Calculated properties

Task: estimate the DFT (PBE) result for Ga5P3As2 (R3m).
Answer: electron effective mass 0.06 m₀

Q: What does rev-vdW-DF2 give for PdBrCl (#9) (under uniaxial strain of +1% in the [100] direction)?
A: The electron effective mass is 0.66 m₀.

Task: estimate the rev-vdW-DF2 result for B$_{6}$N$_{5}$As (#155) (external pressure of 3 GPa).
Answer: electron effective mass 0.66 m₀

Task: estimate the DFT (PBE) result for Ga3ScO6 (R-3) (R-3 order with 50% unlike pairs).
Answer: electron effective mass 0.29 m₀

Task: estimate the DFT (PBE) result for AuNaCs$_{2}$Cl$_{6}$ (#139) (+2.4% biaxial strain parallel to (110), zero out-of-plane strain).
Answer: electron effective mass 2.08 m₀

Task: estimate the DFT (PBEsol) result for HfCs$_{2}$S$_{3}$ (#11) (under uniaxial strain of -1.5% in the [001] direction).
Answer: electron effective mass 0.70 m₀

Q: What does DFT (PBEsol) give for TiAl$_{2}$SrO$_{6}$ (#121)?
A: The electron effective mass is 1.33 m₀.

Task: estimate the BLYP result for Ga$_{3}$InP$_{2}$As$_{2}$ (#25).
Answer: electron effective mass 0.05 m₀

Q: What does optB88-vdW give for NbTaK$_{2}$O$_{6}$ (#99) (under uniaxial strain of -0.75% in the [100] direction)?
A: The electron effective mass is 0.41 m₀.

Task: estimate the DFT (PBE) result for Al$_{2}$GaScN$_{4}$ (#6) (+1.8% [001]/[010] shear strain).
Answer: electron effective mass 0.31 m₀

Q: What does WC give for GeSiO$_{4}$ (#20) (lattice parameters set to SnSiO$_{4}$ values)?
A: The electron effective mass is 0.57 m₀.

Q: What does DFT (PBE) give for a freestanding sheet of SnO$_{2}$ (uniaxial strain of +2% in the sheet plane, transverse to the shortest primitive vector, no Poisson relaxation)?
A: The electron effective mass is 0.35 m₀.

Q: What does DFT (PBEsol) give for Na$_{3}$K$_{2}$I$_{5}$ (#139)?
A: The electron effective mass is 0.29 m₀.

Q: What does DFT (PBE) give for K$_{3}$TeF (#221)?
A: The electron effective mass is 0.28 m₀.

Task: estimate the PBE+D3(BJ) result for Mo$_{2}$S$_{2}$SeTe (#156) (ε$_{biax}$ = -1.2% in the (0001) plane).
Answer: electron effective mass 0.64 m₀

Q: What does DFT (PBE) give for TiHfSr$_{2}$O$_{6}$ (#123)?
A: The electron effective mass is 0.67 m₀.

Task: estimate the DFT (LDA) result for MgPbI$_{4}$ (#166).
Answer: electron effective mass 0.66 m₀

Task: estimate the rev-vdW-DF2 result for AlBN$_{2}$ (#25) (external pressure of 4 GPa).
Answer: electron effective mass 0.45 m₀

Task: estimate the DFT (r2SCAN) result for SnTiBa$_{2}$O$_{6}$ (#123) (ε$_{biax}$ = +1% in the (110) plane).
Answer: electron effective mass 0.39 m₀

Q: What does PBE+D3 give for Mg$_{4}$SeTe$_{3}$ (#115)?
A: The electron effective mass is 0.17 m₀.

Task: estimate the GLLB-SC result for SnGe5N8 (F-43m) (+1.6% uniaxial strain along [001]).
Answer: electron effective mass 0.15 m₀

Task: estimate the DFT (LDA) result for Mg2SnGeO4 (Cm) (-2% uniaxial strain along [100]).
Answer: electron effective mass 2.13 m₀

Task: estimate the DFT (PBE) result for HfZrTiSiO8 (P2) (-1% biaxial strain in the (100) plane).
Answer: electron effective mass 1.06 m₀

Q: What does PBE+D3(BJ) give for In3GaSe3S (P3m1)?
A: The electron effective mass is 0.09 m₀.

Task: estimate the PBEsol+D3 result for BaFCl (P4/nmm) (-1.5% biaxial strain in the (100) plane).
Answer: electron effective mass 0.52 m₀

Q: What does DFT (PBEsol) give for Sn$_{2}$PbBaO$_{6}$ (#38) (ε$_{biax}$ = +1% in the (001) plane)?
A: The electron effective mass is 0.23 m₀.

Q: What does DFT (PBE) give for AuLi$_{2}$Cl$_{3}$ (#164)?
A: The electron effective mass is 0.48 m₀.

Q: What does mBJ give for In2PSb (P-4m2)?
A: The electron effective mass is 0.05 m₀.

Task: estimate the DFT (PBE) result for InAu7O4 (C2/m) (+2% biaxial strain in the (100) plane).
Answer: electron effective mass 0.71 m₀

Task: estimate the PBEsol+D3 result for CdZnSeTe (Pm) (+2% biaxial strain in the (001) plane).
Answer: electron effective mass 0.06 m₀

Task: estimate the DFT (r2SCAN) result for Al$_{2}$BiLaO$_{6}$ (#121) (under uniaxial strain of -1.5% in the [001] direction).
Answer: electron effective mass 0.31 m₀

Q: What does GLLB-SC give for Hf$_{2}$SSe$_{3}$ (#156) (under uniaxial strain of +2.4% in the [11$\bar{2}$0] direction)?
A: The electron effective mass is 0.50 m₀.